Calculated properties

With DFT-PBE, we obtain for MgCdZnTe3 in P3m1 a lattice constant a of 4.549 Å, a lattice constant c of 11.18 Å, a density of 4.849 g/cm³ and a mean distance to the nearest neighbour of 2.753 Å.
With DFT-PBE, we obtain for ScHf2Nb in Pmm2 (+1.5% biaxial strain in the (001) plane) a lattice constant a of 3.165 Å, a lattice constant b of 5.063 Å, a lattice constant c of 5.470 Å, a density of 9.375 g/cm³, a mean distance to the nearest neighbour of 3.082 Å and a shortest distance from Hf to its first shell of neighbours of 3.063 Å.
Calculations on intermetallic WMo$_{7}$ in P2/m ((100) in-plane biaxial strain of +1.6%) with DFT-PBE yield a lattice constant a of 2.705 Å, a lattice constant b of 9.096 Å, a lattice constant c of 5.331 Å, a density of 11.00 g/cm³, a mean distance to the nearest neighbour of 2.705 Å and a shortest distance from Mo to its first shell of neighbours of 2.705 Å.
With DFT-PBEsol, we obtain for GeSi$_{2}$N$_{4}$ in Pm ((100) in-plane biaxial strain of +0.5%) a lattice constant a of 7.752 Å, a lattice constant b of 2.992 Å, a lattice constant c of 7.833 Å, a density of 3.895 g/cm³, a mean distance to the nearest neighbour of 1.757 Å and a shortest distance from Si to its first shell of neighbours of 1.727 Å.
Calculations on Al$_{2}$PAs in P$\bar{4}$m2 (P$\bar{4}$m2 ordered phase, 67% dissimilar pairs) with DFT-PBEsol yield a lattice constant a of 3.943 Å, a lattice constant c of 16.72 Å, a density of 3.063 g/cm³ and a mean distance to the nearest neighbour of 2.401 Å.
Calculations on the lanthanum scandium oxide LaScO$_{3}$ in P3m1 with DFT-PBE yield a lattice constant a of 3.706 Å, a lattice constant c of 5.943 Å, a density of 5.447 g/cm³ and a mean distance to the nearest neighbour of 2.192 Å. Measurements on LaScO3 (perovskite, Pnma) find a density of 5.786 g/cm³ (from unit-cell volume).
Calculations on RhCo in R-3m (+1.2% biaxial strain in the (11-20) plane) with DFT-PBE yield a lattice constant a of 2.667 Å, a lattice constant c of 12.89 Å, a density of 10.25 g/cm³, a mean distance to the nearest neighbour of 2.630 Å, a shortest distance from Rh to its first shell of neighbours of 2.630 Å and a longest distance from Rh to its first shell of neighbours of 2.667 Å.
With DFT-PBEsol, we obtain for SrAl2ZrO6 in R32 (at 16 GPa) a lattice constant a of 5.141 Å, a lattice constant c of 12.34 Å, a density of 5.801 g/cm³, a mean distance to the nearest neighbour of 1.910 Å, a shortest distance from O to its first shell of neighbours of 1.815 Å and a longest distance from O to its first shell of neighbours of 2.050 Å.
Calculations on AlBNP in P-6m2 (+2% biaxial strain in the (0001) plane) with PBE+D3(BJ) yield a lattice constant a of 3.220 Å, a lattice constant c of 6.501 Å, a density of 2.354 g/cm³, a mean distance to the nearest neighbour of 1.859 Å, a shortest distance from N to its first shell of neighbours of 1.859 Å and a longest distance from N to its first shell of neighbours of 1.859 Å.
With PBE+D3(BJ), we obtain for Ti3ReS8 in P-6m2 (pressurized to 0.5 GPa) a lattice constant a of 3.271 Å, a lattice constant c of 22.99 Å, a density of 4.569 g/cm³, a mean distance to the nearest neighbour of 2.410 Å and a mean distance from the Ti site to its 6 nearest neighbours of 2.418 Å.
Calculations on NiAgAsCl in R3m with DFT-PBEsol yield a lattice constant a of 3.266 Å, a lattice constant c of 22.59 Å, a density of 6.612 g/cm³, a mean distance to the nearest neighbour of 2.393 Å, a shortest distance from As to its first shell of neighbours of 2.310 Å and a longest distance from As to its first shell of neighbours of 2.467 Å.
With DFT (LDA), we obtain for NaZn2Al2 in I4/mmm a lattice constant a of 3.903 Å, a lattice constant c of 11.91 Å, a density of 3.803 g/cm³, a mean distance to the nearest neighbour of 2.669 Å, a shortest distance from Na to its first shell of neighbours of 3.050 Å and a longest distance from Na to its first shell of neighbours of 3.050 Å.